First-principles data

Compound & Space group & Case & Method & Remark & Result \\
\hline
Cu3 Pd3 Sn2 & Pmmm & on the lattice of Ni3Cu3Sn2 & DFT (PBEsol) & - & Debye temperature from elastic constants 350.7 K \\
Cu7 Mg1 O8 & Cm & - & DFT (PBEsol) & - & E$_{f}$ -0.73 eV atom⁻¹ \\
Hf1 S8 Sn1 V2 & P2/m & spins alternating (001) planes & rVV10 & - & mean density of states in a window of roughly ±0.4 eV centred on E$_{F}$ 0.547 states/eV per atom; spin polarization around the Fermi energy 11.04 %; max. atomic spin moment m$_{s}$ 1.075 μB; energy relative to the ferromagnetically initialized configuration 4.93 meV per V atom \\
Sb4 Si1 Te7 & P$\bar{3}$m1 & -2.4% biaxial strain in the (0001) plane & r2SCAN+rVV10 & - & out-of-plane strain normal to (0001) 2.538 % \\
MoOBr2 & C2/m & at 6 GPa & r2SCAN+rVV10 & - & unit cell dimension a 12.69 Å; b lattice parameter 3.738 Å; lattice parameter c 6.695 Å; mass density 5.907 g/cc; mean nearest-neighbour (NN) spacing 2.207 Å; minimum first-shell coordination distance d$_{min}$ of O 1.869 Å \\
Al10 Ta1 Ti1 & R$\bar{3}$ & -1.5% biaxial strain in the (11-20) plane & LAK & - & mean density of states in a window of roughly ±0.4 eV centred on E$_{F}$ 0.394 states/eV per atom \\
cesium monoantimonide (CsSb) & P2$_{1}$/c & - & DFT (r2SCAN) & - & harmonic mean of the directional hole effective masses 0.605 mₑ \\
C1 Si5 & C222 & - & DFT (LDA) & doubtful: it includes the strain energy of another functional's geometry & E$_{f}$ 0.19 eV atom⁻¹ \\
Co1 Ge3 Pt4 & I4/mmm & - & SOGGA & - & atomic volume 14.6 Å3/atom \\
tin ditelluride (SnTe$_{2}$) & P6$_{3}$mc & - & r2SCAN+rVV10 & - & mass density 6.492 g/cc; mean nearest-neighbour (NN) spacing 2.969 Å; unit cell dimension a 4.159 Å; lattice parameter c 12.77 Å; average Sn-site bond length (6 nearest neighbors) 2.971 Å \\
calcium metaniobate (CaNb$_{2}$O$_{6}$) & C2/m & - & MACE-MPA-0 (machine-learned potential) & - & bulk modulus 90 GPa \\
Ga1 Rb1 Te2 & Ama2 & - & DFT (PBEsol) & without LO-TO splitting & highest-frequency Γ mode without LO–TO splitting 239 1/cm \\
B1 Br4 Na1 & Cmcm & - & TPSS & - & theoretical smallest valence-to-conduction band gap at the same k-point 4.705 eV \\
Zr2CoNiSb2 & P-4m2 & - & DFT (r2SCAN) & - & E$_{f}$ -0.73 eV atom⁻¹ \\
As3 B4 Ga2 Sb3 & P3m1 & - & r2SCAN+rVV10 & - & effective mass of electrons 0.16 mₑ \\
Co5 Ru1 & P$\bar{6}$2m & - & PET-OMat-S (machine-learned potential) & - & atomic volume 11.2 Å3/atom \\
C$_{6}$H$_{5}$I$_{2}$N & P2$_{1}$2$_{1}$2$_{1}$ & - & r2SCAN+D3(BJ)-ATM & - & harmonic mean of the directional hole effective masses 4.074 mₑ \\
MnIr2Sn4 & R-3m & - & BEEF-vdW & not the ground state & atomic volume 20.3 Å3/atom \\
Co7 Na4 O16 & P2$_{1}$ & - & DFT (r2SCAN) & - & Voigt–Reuss–Hill shear modulus 38.56 GPa; Young's modulus E in the Hill approximation 104.4 GPa; max. atomic spin moment m$_{s}$ 2.769 μB; ν$_{VRH}$ 0.354; longitudinal wave velocity of the polycrystalline aggregate 6.274 km/s; transverse wave speed c$_{T}$ in a polycrystalline solid 2.979 km/s \\
C$_{22}$H$_{12}$Te$_{4}$ & P$\bar{1}$ & - & DFT (LDA) & doubtful & harmonic mean of the directional hole effective masses 2.428 mₑ \\
Mo5 N3 Nb1 & P3m1 & - & HSE12s & - & atomic volume 11.9 Å3/atom \\
MnNi5Cu6 & Immm & - & PBEsol+DMFT & - & highest long-lived on-site d-electron moment in the paramagnetic (PM) phase 3.544 μB; maximum instantaneous local moment of a d shell 3.689 μB \\
ZrRhPdCu & Pmmm & - & OFR2 & - & atomic volume 14.9 Å3/atom \\
Mo1 Nb2 Ti1 & P4/mmm & -0.5% uniaxial strain along [001] & DFT (r2SCAN) & - & atomic volume 17.1 Å3/atom \\